Formula & Symmetry & Case & Method & Remark & Result \\
\hline
Ga2Cu2Ge & P-3m1, #164 & - & r2SCAN+D3(BJ)-ATM & - & heat of formation 0.10 eV/atom \\
Ni4Sr3BaSi4 & I4mm, #107 & at 1 GPa & PET-MAD-S 1.6 (machine-learned potential) & without LO-TO splitting & highest optical phonon frequency at Γ 350 cm^-1 \\
SnSc2MgO6 & R3, #146 & - & MACE-MPA-0 (machine-learned potential) & - & average volume per atom 11.9 Å³ per atom \\
MgAgCsTe2 & I-4m2, #119 & +1.5% uniaxial strain along [100] & PBEsol+D3 & - & computed smallest valence-to-conduction band gap at the same k-point 1.699 eV \\